Calculated properties

At the PET-OMat-S (machine-learned potential) level, Pt₃Pd₇ (C2/m, no. 12) shows a Hill shear modulus of 44.93 GPa, a Young's modulus (Voigt–Reuss–Hill average) of 124.8 GPa, a Poisson's ratio (Voigt–Reuss–Hill average) of 0.389, a longitudinal sound velocity vl (polycrystalline) of 4.138 km/s, a shear sound speed (polycrystalline) of 1.766 km/s and a θD from elastic constants of 239.2 K.
At the HSE06 level, In on the Si site (next to 1 Si, 5 Ti and 3 Zr) in Zr₂Ti₃Si₄ (P2₁/c, no. 14) (1 in 16) shows a substitution energy of 2.65 eV.